DFT results

| formula | symmetry | system | functional | remark | result |
|---|---|---|---|---|---|
| quartz (O$_{2}$Si) | P3$_{2}$21 | H–O defect pair (H$_\text{i}$–O$_\text{i}$), charge -1, C1 symmetry, local vibrational mode: the only one, mainly a stretch of O-H | RPBE at r²SCAN's lattice | - | mode frequency (harmonic) 3768 cm-1 |
| clean Si(001)-2×1 | - | band of the Ge-Si stretch of SiH2 bonded to C and Ge (mixed with the motion of the slab's own bonds; one mode per cell) at the reacting site after the step SiH3CH3(g) → SiH2CH3* + H* (at the two atoms of one dimer (bare Si and bare Ge)), 2.4 nm² cell | r²SCAN+rVV10 | the product may have lower forms | harmonic normal-mode frequency 354 cm-1; ω$_{harm}$ (D in place of H) 338 cm-1 |